Simulation summary

Compound; Symmetry; System; Method; Result
hexagonal VCrSi4; No. 181; H_i center; r2SCAN meta-GGA; "binding energy of one added H atom -1.12 eV; volume that one added H atom takes up 2.4 Å³; change of the cell's net moment with one H atom added -1.01 μB"
tetragonal TlBi(AsO4)2; No. 82; -; r2SCAN meta-GGA; volume 12.2 Å³ per atom
tetragonal PbLu3V4O16; No. 121; -; r2SCAN meta-GGA; net magnetic moment 0.00 μB per atom
NaTeF5; Cm; -; r2SCAN meta-GGA; energy above competing phases 16 meV/atom
triclinic Na2Ba4V2O9(O2); No. 2; -; r2SCANh; net magnetic moment 0.00 μB per atom
monoclinic LaCuTe2; No. 14; -; HSE06 hybrid DFT; computed least direct gap 1.26 eV
orthorhombic K2ZnSi2O6; No. 20; -; r2SCAN meta-GGA; "density 3.13 g/cm³; energy above competing phases -17 meV/atom; cohesive energy 5.26 eV/atom"
monoclinic TlAlSiS4(100) surface; No. 3; -; HSE06, with the vacuum from r2SCAN; "ionisation energy by HSE06 4.83 eV; electron affinity by HSE06 1.87 eV"
LuCuGa3; I4mm; -; r2SCAN meta-GGA; volume 17.1 Å³ per atom
monoclinic BaPd2Ga2; No. 14; -; r2SCAN meta-GGA; "density 7.09 g/cm³; energy above competing phases -5 meV/atom; cohesive energy 3.92 eV/atom; states at Fermi level 0.41 per eV per atom"
monoclinic Rh3TiTe6; No. 12; -; r2SCAN+rVV10; "density 7.88 g/cm³; energy above competing phases 29 meV/atom; cohesive energy 4.29 eV/atom; states at Fermi level 0.35 per eV per atom"
WS2:Ta ([Ta] = 10^20.5 cm⁻³, growth temperature 900 °C, anion share 0.6); -; -; r2SCAN; "log10 of the holes per cm³ 20.50; log10 of the solubility per cm³ 20.69; supersaturation -0.124 eV"